Computed values

CH3CH2O on the (110) surface of molybdenum precovered with 2.9 (CH3)3CN species per nm², surface cell area 1.75 nm² by rev-vdW-DF2 => nearest-neighbour O_ads–Mo_surf distance 2.15 Å, d(C–H) in the adsorbate 1.10 Å, C-C bond length of the adsorbed species 1.51 Å, d(C–O) in the adsorbate 1.45 Å